Calculated properties

Task: estimate the rev-vdW-DF2 result for ordered AlSe0.25S0.75 (space group Cm, monoclinic).
Answer: average Al-site bond length (4 nearest neighbors) 2.416 Å

Q: What does DFT-r2SCAN give for Al6As5Sb (space group Pm, monoclinic)?
A: The average Al-site bond length (4 nearest neighbors) is 2.496 Å.

Task: estimate the DFT-HSE06 result for Al2Se3S2 (space group Cm, monoclinic).
Answer: average Al-site bond length (4 nearest neighbors) 2.341 Å

Task: estimate the DFT-r2SCAN result for ordered AlP0.4As0.4Sb0.2 (space group C2, monoclinic).
Answer: average Al-site bond length (4 nearest neighbors) 2.467 Å

Task: estimate the DFT-r2SCAN result for Ba2Au6AlTl5 intermetallic (space group Pm, monoclinic).
Answer: average Al-site bond length (4 nearest neighbors) 2.633 Å

Task: estimate the DFT-PBEsol result for ordered Al0.75Ga0.25P0.25As0.75 (space group Cm, monoclinic).
Answer: average Al-site bond length (4 nearest neighbors) 2.435 Å

Task: estimate the DFT-PBEsol result for Al4GaP3As2 (space group Cm).
Answer: average Al-site bond length (4 nearest neighbors) 2.398 Å

Q: What does DFT-r2SCAN give for Al4N3P (space group Cm)?
A: The average Al-site bond length (4 nearest neighbors) is 2.021 Å.

Q: What does DFT-HSE06 give for Al2S3 (aluminum sulfide) (space group Cm, monoclinic)?
A: The average Al-site bond length (4 nearest neighbors) is 2.267 Å.

Task: estimate the DFT-r2SCAN result for Al4PAsBiSb (space group Pm, monoclinic).
Answer: average Al-site bond length (4 nearest neighbors) 2.565 Å

Task: estimate the DFT-PBEsol result for ordered AlSe0.5S0.5 (space group P2/m, monoclinic).
Answer: average Al-site bond length (4 nearest neighbors) 2.429 Å